Simulation summary

At the OFR2 level, A15 vanadium-gallium (space group No. 223) shows a net moment of 0.27 μB per atom.
At the HSE12s level, Co3Ir (space group No. 44) shows a net moment of 1.89 μB per atom.
At the hybrid DFT (HSE06) level, ErS4V (space group No. 141) shows a net moment of 0.50 μB per atom.
According to DFT (PBEsol), Sc4CoZnAlGa (space group R-3m) (2 + 2 superlattice) (remark: doubtful) has a net moment of 0.06 μB per atom.
According to hybrid DFT (HSE06), CoFeRu4Sc6 (space group No. 51) ((2+2) SL) has a net moment of 0.23 μB per atom.
At the DFT-LDA level, FeO6RuSr2 (space group No. 225) shows a net moment of 0.60 μB per atom.
According to DFT-LDA, CoNi (space group P4/mmm) (3 + 3 superlattice) has a net moment of 1.06 μB per atom. In the lab, Co0.5Ni0.5 (alloy, Fm-3m) shows a saturation moment per atom of 1.14 μB.
According to SOGGA, BiGd4O4Sb (space group No. 123) ((1+1) SL) has a net moment of 2.79 μB per atom.